{"formula": "monoclinic AuS", "sg": "C2/m, No. 12", "case": "no spin", "xc": "r2SCAN+rVV10", "ρ_calc [g/cc]": 9.08, "atomization energy per atom [eV per atom]": 3.49, "electronic density of states at the Fermi level N(EF) [per eV per atom]": 0.058}
{"formula": "tetragonal FeCoZnCuS4", "sg": "I-4, No. 82", "xc": "r2SCAN+rVV10", "energy by which FM order is favored over the best competing order [meV per magnetic atom]": -280}
{"formula": "orthorhombic AlIn2N2", "sg": "Pmc21, No. 26", "xc": "PET-MAD, harmonic, on a structure that the potential relaxed and DFT didn't", "frequency of the softest zone-centre optic mode with a machine-learning interatomic potential (negative when imaginary) [cm-1]": -3, "MLIP highest zone-center phonon frequency without the non-analytical correction [cm-1]": 796, "lowest vibrational wavenumber among modes that double the unit cell (machine-learned force field, negative when imaginary) [cm-1]": -4, "highest phonon frequency from a machine-learned interatomic potential [cm-1]": 796}
{"formula": "AlOI", "sg": "Pca21", "xc": "diffusion Monte Carlo on cohesion (with LDA's fixed nodes, against r2SCAN+rVV10)", "DMC correction to the cohesive energy [eV per atom]": -0.07}